Computed values

With HSE06, we obtain for the (100) AgZnGa surface (I4mm, #107) (film thickness 12.1 Å) (remark: doubtful) a DOS within ~0.2 eV of EF of 0.204 states/eV per atom.
With vdW-DF3-opt2, we obtain for a neutral vacancy on the Ag sublattice (V_Ag) in HfPd2Ag (P4/mmm, #123) (32-atom host supercell) a DOS within ~0.4 eV of EF of 0.379 states/eV per atom.
Calculations on the (10-10) YbCdSn surface (P-62m, #189) (film thickness 19.4 Å) with mBEEF (remark: doubtful: it includes the strain energy of another functional's geometry) yield a surface energy per unit area of 0.91 J/m².
With HSE12s, we obtain for a neutral vacancy on the Te sublattice (V_Te) in a sheet of Mo2Se3Te (36-atom host supercell) a calculated largest energy gap near the Fermi level of 1.435 eV and a calculated energy of the lowest unoccupied state relative to the highest occupied state of 1.435 eV.
With r2SCAN+SOC, we obtain for a Mo-on-Ta substitution (Mo_Ta) in TaWGe (P31m, #157) (1-in-9 replacement) a DOS within ~0.4 eV of EF of 0.355 states/eV per atom.
With LDA, we obtain for the (100) UPb2 surface (Cmmm, #65) (film thickness 6.7 Å) (remark: doubtful) an E_vac − EF of 4.04 eV.
Calculations on the (110) Zn2CdS3 surface (Cmc21, #36) (film thickness 5.8 Å) with r²SCAN yield a ⟨dNN⟩ of 2.308 Å, a slab thickness between the outermost nuclei of 4.063 Å and a shortest interatomic contact of 2.242 Å.
With r²SCAN, we obtain for a neutral vacancy on the Ta sublattice (V_Ta) (site 2 of 4) in Ta15Ru (Pm-3m, #221) (32-atom host supercell) a DOS within ~0.4 eV of EF of 1.080 states/eV per atom.
Calculations on a neutral H interstitial in LaNi6Si4 (P-6m2) (33-atom cell, from the pure elements) with GGA-PBEsol yield a ΔEf of 0.39 eV.
With r²SCAN, we obtain for the (100) MgAl2GeN4 surface (I-42m, #121) (film thickness 6.8 Å) an E_vac − E_CBM of 5.93 eV.
With r2SCAN+rVV10, we obtain for the (100) surface of SrNiGa3 (I4mm) (6.4 Å film) a calculated band gap of 0.00 eV.
Calculations on Be at the Ag position in orthorhombic silver tricyanomethanide (AgC4N3) (Ima2, orthorhombic) (1 out of 4) with HSE06+D3(BJ) yield a calculated largest energy gap near the Fermi level of 2.811 eV, a calculated energy of the lowest unoccupied state relative to the highest occupied state of 0.947 eV, a net μ_spin per cell of 1 μ_B and a maximum site-projected spin moment of 0.083 μ_B.
Calculations on xifengite (Fe5Si3) with GGA-PBEsol yield a maximum site-projected spin moment of 1.695 μ_B. In the lab, it shows an ordered moment of 1.05 μB (D8_8 (Mn5Si3 type), for Fe, 0 K, 4d site).
With LDA, we obtain for the (11-20) surface of HfTiNi2Si2 (R3m) (7.9 Å film) (remark: doubtful: it includes the strain energy of another functional's geometry) a surface energy per unit area of 2.65 J/m².
Calculations on a neutral vacancy on the Zr sublattice (V_Zr) (site 2 of 2) in ZrPdAs (P63/mmc, #194) (supercell size: 36 atoms, reference: pure elements) with GGA-PBEsol (remark: doubtful) yield a ΔEf of 2.80 eV.
Calculations on NbWS3Se (Pm, #6) with r2SCAN+rVV10 yield a DOS within ~0.2 eV of EF of 0.389 states/eV per atom.